DFT results

HSE06 run on AgZnGaTe3 (space group Cm) finished: minimum nearest-neighbour distance = 2.584 Å
LDA run on wurtzite TeZn (space group #186), scandium at the zinc position, 1/18 substitution (remark: doubtful: it includes the strain energy of another functional's geometry) finished: substitution energy E_sub = -0.54 eV
MS0 run on AsO₅Ta, slab model of the (100) surface, approximately 10 Å thick, indexed in the unit cell of the ordered structure finished: ionization potential (IP) = 7.95 eV
HSE06 run on tetragonal NbPt₆Sn (space group #123), neutral tin vacancy, simulation box of 32 atoms finished: mean density of states in a window of roughly ±0.4 eV centred on EF = 0.268 states/eV per atom
PBEsol run on cubic Nb₂TiV (space group #216) finished: volume = 16.1 Å3/atom
MACE-MPA-0 (machine-learned potential) run on tetragonal AlAu₂BaGa (space group #129) finished: volume = 23.5 Å3/atom
PET-OMat-S (machine-learned potential) run on tetragonal B₂Ca₂Ru₄Si₃Sn (space group #107) finished: volume = 16.0 Å3/atom
PBEsol run on Fe6GeSi (space group P4/mmm) finished: mean density of states in a window of roughly ±0.4 eV centred on EF = 0.945 states/eV per atom, spin polarisation in the vicinity of the Fermi level = -50.40 %, maximum local spin moment = 2.129 μB
v2-sregTM run on B2 NiAl (space group Pm-3m), Ti substituting for Ni, 1 in 16 finished: mean density of states in a window of roughly ±0.4 eV centred on EF = 0.536 states/eV per atom, spin polarisation in the vicinity of the Fermi level = -2.62 %, total spin moment per cell = 1.677 μB, maximum local spin moment = 0.762 μB
B3LYP run on monoclinic ISbTe (space group #12), neutral tellurium-on-antimony antisite, simulation box of 36 atoms finished: theoretical largest eigenvalue gap in the neighborhood of the Fermi level = 1.108 eV, theoretical E_LUMO − E_HOMO = 1.108 eV, total spin moment per cell = 1 μB, maximum local spin moment = 0.362 μB [experiment: undoped ISbTe (phase not stated): optical gap = 1.28 eV (in the basal plane, E perpendicular to c)]
rVV10 run on monoclinic ordered Zr₀.₅Ti₀.₅I₂ (space group #8) (remark: doubtful: the gap is so narrow that the bands may be crossed or inverted) finished: theoretical band gap = 0.10 eV
DD-RSH-CAM run on normal spinel Al₂MgO₄ finished: theoretical largest eigenvalue gap in the neighborhood of the Fermi level = 9.470 eV, theoretical E_LUMO − E_HOMO = 9.470 eV
MS1 run on monoclinic Au₂Ge₄Mg₃ (space group #12) (remark: doubtful: it includes the strain energy of another functional's geometry) finished: E_f = -0.25 eV per atom
PBEsol run on orthorhombic Br₄Cu₂KLi (space group #23) finished: polycrystalline shear wave velocity = 1.211 km/s, elastic-constant Debye temperature TD = 134.7 K
PBEsol run on orthorhombic ordered Sn₀.₂₅Si₀.₂₅Ge₀.₅ (space group #44), (110) surface plane, 11.8 Å layer with hydrogen surface passivation finished: conduction band minimum below the vacuum level = 3.56 eV
r2SCAN run on tetragonal BaFe₂Se₄ (space group #87), (101) surface plane, film thickness 8.6 Å (remark: not the ground state; doubtful) finished: conduction band minimum below the vacuum level = 4.89 eV
r2SCAN+D4 run on orthorhombic BF₄Na, (100) surface plane, film thickness 10.2 Å finished: ionization potential (IP) = 9.95 eV
HSE12s run on tetragonal Au₄Ba₂GaZn₃ (space group #115) finished: mean density of states in a window of roughly ±0.4 eV centred on EF = 0.411 states/eV per atom
PET-OMat-S (machine-learned potential) run on stannite Cu2CdSnSe4 (space group I-42m), Ta substituting for Sn, 1 in 4 finished: substitution energy E_sub = 0.03 eV
AM05 run on Pb4Sn3S7 (space group Imm2), neutral Sn-on-S antisite (site 3 of 7), 28-atom cell, from the pure elements (remark: doubtful: it includes the strain energy of another functional's geometry) finished: E_form = 2.31 eV
DD-r2SCANH run on tetragonal Cu₄La₄O₄SSe₃ (space group #99), lutetium at the lanthanum position (site 3 of 3), 1/8 substitution finished: theoretical largest eigenvalue gap in the neighborhood of the Fermi level = 2.961 eV, theoretical E_LUMO − E_HOMO = 2.961 eV
r2SCAN+SOC run on rhombohedral C₂N₂TaTi₃ (space group #166), neutral titanium vacancy (next to 6 N), 32-atom supercell, elemental reference states finished: E_form = 3.88 eV
r2SCAN run on rhombohedral C₈GeMg₈N₁₅ (space group #160), small pair separation finished: cell length a = 13.47 Å, c = 14.16 Å, shortest Ge···Ge pair distance d_min = 3.737 Å
r2SCAN+SOC run on Sc2Sb (space group P4/nmm), (101) surface, 11.0 Å film finished: mean density of states in a window of roughly ±0.2 eV centred on EF = 1.267 states/eV per atom
HSE03 run on tetragonal Hf₅Te₄ (space group #87), (110) surface plane, film thickness 22.5 Å finished: mean density of states in a window of roughly ±0.2 eV centred on EF = 0.451 states/eV per atom
LDA run on tetragonal Cu₂LiSe₄Ta (space group #111), chlorine at the selenium position, 1/16 substitution (remark: doubtful: it includes the strain energy of another functional's geometry) finished: substitution energy E_sub = 0.69 eV
BEEF-vdW run on trigonal Hf₂PtS₄Se₂ (space group #156) finished: E_f = -1.16 eV per atom
PET-OMat-S+D3(BJ) (machine-learned potential) run on ZrPtS3Se (space group P3m1), neutral Pt vacancy, 24-atom cell, from the pure elements finished: E_form = 3.43 eV
HSEsol run on tetragonal Fe₂NiPt₃ (space group #123), (110) surface plane, film thickness 3.8 Å finished: net spin moment = 1.50 μ_B/atom
mBEEF run on orthorhombic As₃Nb₄P₃Ta₂ (space group #44) finished: mean density of states in a window of roughly ±0.4 eV centred on EF = 0.229 states/eV per atom
rVV10 run on tetragonal Te₂Zr₃ (space group #139), neutral tellurium vacancy, simulation box of 25 atoms finished: mean density of states in a window of roughly ±0.4 eV centred on EF = 0.869 states/eV per atom
r2SCAN run on tetragonal MgScZr (space group #107) finished: mean density of states in a window of roughly ±0.2 eV centred on EF = 0.787 states/eV per atom, mean Fermi speed = 2.659 10⁵ m/s